{"formula": "Sc₃S₂", "sg": "R3̄m", "xc": "DFT (LDA)", "volume [Å³ per atom]": 18.3}
{"formula": "Al6TeO12", "sg": "R-3", "xc": "DFT-r2SCAN", "volume [Å³ per atom]": 9.1}
{"formula": "WTaSe₂Te₂", "sg": "P3m1", "case": "(0001) biaxial strain, ε = -0.5%", "xc": "rVV10", "volume [Å³ per atom]": 24.6}
{"formula": "AlMn₂Sc₂", "sg": "Immm", "xc": "MACE-MPA-0 (machine-learned potential)", "volume [Å³ per atom]": 16.8}
{"formula": "ordered Mg₀.₄Cd₀.₆S₀.₈Se₀.₂", "sg": "R3m", "xc": "DFT-r2SCAN", "volume [Å³ per atom]": 25.0}
{"formula": "HfRuCoGa", "sg": "F-43m", "xc": "DFT (LDA)", "volume [Å³ per atom]": 13.7}
{"formula": "WGe", "sg": "P4/nmm", "xc": "DFT-r2SCAN", "volume [Å³ per atom]": 15.2}
{"formula": "ordered MgAs₀.₅P₃.₅", "sg": "P1", "case": "(001) biaxial strain, ε = +1%", "xc": "r2SCAN+D3(BJ)", "volume [Å³ per atom]": 20.0}
{"formula": "Ni₂TaSi₂", "sg": "I4/mmm", "xc": "SG4", "volume [Å³ per atom]": 12.6}
{"formula": "In2Al3P2Sb3", "sg": "R3m", "case": "at 2 GPa", "xc": "mBEEF", "volume [Å³ per atom]": 26.9}
{"formula": "TiSi2C3", "sg": "P3m1", "xc": "PET-OMAD-S+D3(BJ) (machine-learned potential)", "volume [Å³ per atom]": 11.0}
{"formula": "Al₂Ti₃", "sg": "R3̄m", "xc": "EAM (force field)", "volume [Å³ per atom]": 17.9}